Simulation summary

Calculations on Na3As-type Na3P with r2SCAN with spin–orbit coupling (remark: The undoped crystal's own electrons and holes change the coefficient by 10 μV/K or more up to 10¹⁸ per cm³ at 900 K, and the second set's often at heavier doping and lower temperature too. Those values hang on the gap, and on giving electrons and holes the same relaxation time. r2SCAN usually makes a gap too narrow. HSE06 gives these bands a gap of 1.08 eV) yield a thermopower of the undoped material at 600 K assuming DOS-proportional scattering of -752 μV K⁻¹ and a thermopower of the undoped material at 900 K assuming DOS-proportional scattering of -476 μV K⁻¹.
Calculations on cubic BiBaO3 (Fm-3m) with r2SCAN with spin–orbit coupling (remark: The undoped crystal's own electrons and holes change the coefficient by 10 μV/K or more up to 10²⁰ per cm³ at 300 K, up to 10²¹ at 600 K and up to 10²¹ at 900 K, and the second set's often at heavier doping and lower temperature too. Those values, of which some even have their sign reversed, hang on the overlap, and on giving electrons and holes the same relaxation time. r2SCAN can close a real gap. HSE06 gives these bands a gap of 0.26 eV) yield an intrinsic Seebeck coefficient at 300 K of 16 μV K⁻¹, an intrinsic Seebeck coefficient at 600 K of 1 μV K⁻¹ and an intrinsic Seebeck coefficient at 900 K of -7 μV K⁻¹.
Calculations on CaAl2O(BO3)2 (R-3c) with DFT (r2SCAN) yield a pressure dependence ∂ν_i/∂P of the highest-frequency vibration of 7.2 cm-1/GPa, a γ_i of the highest-frequency mode of 0.61, a lowest mode gamma of vibrations at 50 cm-1 or higher of -11.7 and a volumetric elastic modulus of 109 GPa.
Calculations on mobile holes (h⁺) in triclinic InSe3 (P1) with r2SCAN with spin–orbit coupling (remark: The undoped crystal's own electrons and holes change the coefficient by 10 μV/K or more up to 10¹⁹ per cm³ at 900 K, and the second set's often at heavier doping and lower temperature too. Those values, of which some even have their sign reversed, hang on the gap, and on giving electrons and holes the same relaxation time. r2SCAN usually makes a gap too narrow. HSE06 gives these bands a gap of 1.37 eV) yield a thermoelectric power at 300 K and a carrier density of 1e+18 cm⁻³ of 623 μV K⁻¹, a thermoelectric power at 300 K and a carrier density of 1e+19 cm⁻³ of 426 μV K⁻¹, a thermoelectric power at 300 K and a carrier density of 1e+20 cm⁻³ of 237 μV K⁻¹ and a thermoelectric power at 300 K and a carrier density of 1e+21 cm⁻³ of 62 μV K⁻¹.
Calculations on triclinic LiAlPO5H (P-1) (T/K = 600) with DFT (r2SCAN) yield a cubic anharmonicity of the forces at classical thermal amplitudes as a percentage of the harmonic term of 21, a % of heat-carrying phonon scattering from 4ph processes of 15 and a 100 × κ_C/(κ_P + κ_C) of 22.
With PBEsol with spin–orbit coupling, we obtain for cubic SnPtBa (P213) a plasma frequency of 2.1 eV, an rms electron speed at E_F of 0.48 ×10⁶ m/s, a DOS at E_F summed over both spin channels of 0.21 per eV per atom, a total e–ph coupling constant of 0.19, a λ_tr of 0.18 and a phonon energy at which the cumulative transport electron-phonon coupling reaches half its total of 7.9 meV.
Calculations on tetragonal Sr2TeF2 (I4/mmm) (T/K = 300) with DFT (r2SCAN) yield a frequency below which phonons contribute 50% of κ_L in 100 nm grains of 75 cm⁻¹ and a frequency below which phonons contribute 90% of κ_L in 100 nm grains of 237 cm⁻¹.
With HSE06 with spin–orbit coupling, we obtain for holes in CoSc7Br12 (R-3) a thermoelectric power at 600 K and a carrier density of 1e+18 cm⁻³ of 372 μV K⁻¹, a thermoelectric power at 600 K and a carrier density of 1e+19 cm⁻³ of 512 μV K⁻¹, a thermoelectric power at 600 K and a carrier density of 1e+20 cm⁻³ of 361 μV K⁻¹ and a thermoelectric power at 600 K and a carrier density of 1e+21 cm⁻³ of 160 μV K⁻¹.
With DFT (r2SCAN), we obtain for Zn4Be3Si3O12S (P-43n) (at 300 K) a frequency below which phonons contribute 50% of κ_L in 100 nm grains of 79 cm⁻¹ and a frequency below which phonons contribute 90% of κ_L in 100 nm grains of 174 cm⁻¹.
Calculations on tetragonal CuHfGe (I4/mmm) with PBEsol with spin–orbit coupling yield a temperature coefficient of resistance (TCR) at 300 K of 0.36 % per K, a specific electrical resistance at 77 K of 1.9 μΩ·cm, a lowest 8 nm nanowire resistivity among the three axes at 300 K of 29 μΩ·cm, a current-weighted electron mean free path at 300 K of 15 nm, a Drude momentum relaxation time at 300 K of 22 fs and a Wiedemann–Franz electronic thermal conductivity at 300 K of 59 W/(m·K).
Calculations on rhombohedral Bi2AlGa (R3m) with r2SCAN+rVV10 yield a DOS-weighted average phonon frequency ω_av of 145 cm⁻¹, a Debye temp. (from avg. phonon frequency) of 278 K, a largest frequency gap in the phonon band structure of 71 cm⁻¹, a zero-point vibrational energy of 26.9 meV/atom and a c_V(298 K) of 0.183 J/g·K.
With DFT (r2SCAN), we obtain for rhombohedral TaSc6O12 (R-3) an rms vibrational amplitude of scandium along a single axis at T = 0 K of 0.044 angstrom, an rms vibrational amplitude of tantalum along a single axis at T = 0 K of 0.030 angstrom and an rms vibrational amplitude of oxygen along a single axis at T = 0 K of 0.057 angstrom.
With r2SCAN+rVV10, we obtain for LiMnO4·3H2O (P63mc) a calculated band gap of 2.38 eV.
With r2SCAN+rVV10, we obtain for monoclinic LaKGeS4 (P21) (T/K = 300) a v_median of heat carriers along the axis of smallest κ of 1.1 km s⁻¹ and a median τ_ph (heat carriers, lowest-κ direction) of 9.0 ps.
With HSE06 with spin–orbit coupling, we obtain for electrons in GaGeO3 (P-31m) a thermoelectric power at 900 K and a carrier density of 1e+18 cm⁻³ of -484 μV K⁻¹, a thermoelectric power at 900 K and a carrier density of 1e+19 cm⁻³ of -289 μV K⁻¹ and a thermoelectric power at 900 K and a carrier density of 1e+20 cm⁻³ of -118 μV K⁻¹.
With r2SCAN+U and HSE06, we obtain for triclinic Ca2MgFeC4O12 (P-1) an ω_LO,max of 1582 cm⁻¹.
With DFT (r2SCAN), we obtain for orthorhombic LiK3Si4 (Pnma) a mean longitudinal optical phonon energy of 18 meV.
Calculations on cubic N2H8NaFeF6 (Fm-3m) with r2SCAN+U yield a calculated band gap of 3.90 eV.
With r2SCAN+rVV10, we obtain for orthorhombic CrBeCs2S4 (Fddd) (T/K = 300) a κ_lat of 1.3 W/(m·K), a lattice thermal conductivity κ_l in the absence of isotopic disorder of 1.3 W/(m·K), a phonon thermal conductivity for a grain size of 100 nm of 1.1 W/(m·K), a phononic thermal diffusivity of 0.99 mm²/s, an isochoric heat capacity per unit volume of 1.30 MJ/(m³ K) and a heat-capacity-weighted anharmonic linewidth-to-frequency ratio in percent of 3.4.
With DFT (r2SCAN), we obtain for orthorhombic Y7LaO12 (I212121) a lanthanum phonon band centre of 152 cm⁻¹, an yttrium phonon band centre of 196 cm⁻¹ and an oxygen phonon band centre of 391 cm⁻¹.
Calculations on HfZrO4 (Cmmm) with DFT (r2SCAN) yield a pressure dependence ∂ν_i/∂P of the highest-frequency vibration of 5.4 cm-1/GPa, a γ_i of the highest-frequency mode of 1.47, a lowest mode gamma of vibrations at 50 cm-1 or higher of -8.2 and a volumetric elastic modulus of 216 GPa.
Calculations on rhombohedral WCoZn2O6 (R3) (T/K = 300) with r2SCAN+U yield a κ_lat of 2.3 W/(m·K), a lattice thermal conductivity κ_l in the absence of isotopic disorder of 2.3 W/(m·K), a phonon thermal conductivity for a grain size of 100 nm of 1.9 W/(m·K), a phononic thermal diffusivity of 0.75 mm²/s, an isochoric heat capacity per unit volume of 3.01 MJ/(m³ K) and a heat-capacity-weighted anharmonic linewidth-to-frequency ratio in percent of 5.2.
With HSE06 with spin–orbit coupling, we obtain for BiAsSe3 (P21/m) an intrinsic carrier concentration at 300 K of 2.4e+16 cm⁻³, an intrinsic carrier concentration at 600 K of 1.7e+18 cm⁻³ and an intrinsic carrier concentration at 900 K of 1.1e+19 cm⁻³.
With DFT (r2SCAN), we obtain for tetragonal In2ZnGeN4 (I-42m) (T/K = 300) a κ_lat of 39 W/(m·K), a lattice thermal conductivity κ_l in the absence of isotopic disorder of 40 W/(m·K), a phonon thermal conductivity for a grain size of 100 nm of 14 W/(m·K), a phononic thermal diffusivity of 17 mm²/s, an isochoric heat capacity per unit volume of 2.32 MJ/(m³ K) and a heat-capacity-weighted anharmonic linewidth-to-frequency ratio in percent of 0.76.
Calculations on D03 CoFe3 with DFT-PBEsol yield a bulk resistivity at room temperature of 5.7 μΩ·cm.
Calculations on La3BS6 (Cmc21) with DFT (r2SCAN) yield a S rms displacement from equilibrium along a, ⟨u_a²⟩^(1/2), at 298 K of 0.100 angstrom, an rms displacement of S along the b axis at 298 K of 0.104 angstrom and a root-mean-square displacement of sulfur along the c axis at 298 K of 0.096 angstrom.
Calculations on monoclinic MoCrLaCaO6 (Pc) with r2SCAN+U and HSE06 yield an ω_LO,max of 758 cm⁻¹.
With r2SCAN with spin–orbit coupling, we obtain for mobile holes (h⁺) in hexagonal KCaCO3F (P-6m2) a thermoelectric power at 300 K and a carrier density of 1e+18 cm⁻³ of 646 μV K⁻¹, a thermoelectric power at 300 K and a carrier density of 1e+19 cm⁻³ of 447 μV K⁻¹, a thermoelectric power at 300 K and a carrier density of 1e+20 cm⁻³ of 249 μV K⁻¹ and a thermoelectric power at 300 K and a carrier density of 1e+21 cm⁻³ of 67 μV K⁻¹.
Calculations on orthorhombic MnMgBaTe3 (Cmcm) (T/K = 300) with r2SCAN+rVV10 yield a κ_lat of 1.1 W/(m·K), a lattice thermal conductivity κ_l in the absence of isotopic disorder of 1.1 W/(m·K), a phonon thermal conductivity for a grain size of 100 nm of 0.88 W/(m·K), a phononic thermal diffusivity of 0.84 mm²/s, an isochoric heat capacity per unit volume of 1.30 MJ/(m³ K) and a heat-capacity-weighted anharmonic linewidth-to-frequency ratio in percent of 4.6.
Measurements on LiTaO3 (LiNbO3 type, R3c) find a static permittivity of 47 (single crystal). Calculations on LiTaO3 (P-1) with DFT (r2SCAN) yield an ε(0) of 12.9.
Calculations on LiCrCl4 (Imma) (at 300 K) with r2SCAN+U yield a median MFP of heat-carrying phonons of 14 nm, a median group velocity of heat-carrying phonons of 2.4 km s⁻¹ and a median relaxation time τ of the heat carriers of 5.1 ps.
Calculations on tetragonal CrGaBiO6 (P42nm) (T/K = 600) with DFT (r2SCAN) yield an a-axis κ_ph within one 100 nm crystallite of 3.3 W/(m·K), an intragrain lattice thermal conductivity along b for a grain size of 100 nm of 3.3 W/(m·K) and a lattice thermal conductivity along the c axis within a single 100 nm grain of 2.9 W/(m·K).